Simulation summary

We ran RPBE//rev-vdW-DF2 on H* on Mo(321) with 12.6 pre-adsorbed NH* per nm² (A = 1.11 nm²) (remark: the same calculation in rev-vdW-DF2 missed its lab check on clean surfaces) and found that its formation energy w.r.t. H₂ gas is -0.54 eV and its adsorption energy relative to that on the clean surface (positive = destabilized) is 0.15 eV.

We ran r2SCAN meta-GGA on interstitial hydrogen near the interface between Al₂O₃ and Ge(001) (5.8 Å into the amorphous Al2O3 from interface 2, the lower (001) face of Ge against Al2O3, bonded to 1 O at charge +1, bonded to 2 Al at charge -1, Fermi level at the VBM of Ge, against H2 molecules) (remark: one site in one model; includes a wider rearrangement of the stack; not checked against measurements) and found that its formation energy of the defect with charge q = +1 is -0.89 eV.

We ran DD-PBE0 on interstitial H in amorphous In-Sn oxide (In:Sn = 5:1) (mean over sites, Fermi level at the conduction band minimum, against ½H2) (remark: a learned potential made the glass; not checked against measurements) and found that its formation energy at charge +1 is -1.07 eV and its formation energy of the defect with charge -1 (non-hydride configurations excluded at charge -1) is 1.36 eV.

We ran HISS on O interstitial in amorphous InGaZnO₄ (cooling rate 270 K/ps) (site stable as a peroxide at charge 0, O coordinated by Ga (1.98 Å) and Ga (2.12 Å), its partner O by In (2.09 Å) and In (2.22 Å), with E_F at the CBM and the chemical potential taken from ½O₂) (remark: a learned potential made the glass; not checked against measurements, and a related check on crystals missed; one site in one model; includes a lasting rearrangement of the glass) and found that its formation energy at charge -2 is -2.59 eV.

When CNH₂ on Pt(111) is calculated with optB88-vdW//rev-vdW-DF2 (remark: the same calculation in rev-vdW-DF2 missed its lab check), the formation energy relative to CH₄(g), NH₃(g) and H₂(g) is 0.59 eV.

When SiH₃SiH₂SiH₂* on Si-terminated C54-TiSi₂(111) precovered by I* at 5.9 nm⁻² (A = 1.36 nm²) is calculated with rev-vdW-DF2 (remark: this method missed its lab check on clean surfaces; the surface itself rearranges; an adsorbed state may be short-lived; the layer has a lower arrangement that the search missed), the formation energy ΔE_f with respect to gaseous SiH₄ and H₂ is -0.57 eV and the adsorption energy relative to that on the clean surface (positive = destabilized) is 0.23 eV.

We ran HSE06 hybrid DFT on a Ge vacancy near the interface of SiO2 on Si0.75Ge0.25(110) strained to Si (2.9 Å into the Si0.75Ge0.25 from interface 1, at a site bonded to 1 Ge + 3 Si, Fermi level at the VBM of Si0.75Ge0.25, against Ge) (remark: one site in one model; not checked against measurements) and found that its formation energy of the defect with charge q = -1 is 4.03 eV and its formation energy of the defect with charge q = -2 is 4.80 eV.

We ran HISS on a Si vacancy near the interface of Al2O3 on Si(001) (4.6 Å into the Si from interface 2, the lower (001) face of Si against Al2O3, at a site bonded to 4 Si, Fermi level at the VBM of Si, against Si) (remark: one site in one model; not checked against measurements) and found that its formation energy of the defect with charge q = +2 is 4.13 eV, its formation energy of the defect with charge q = +1 is 3.95 eV and its formation energy of the defect with charge q = 0 is 4.25 eV.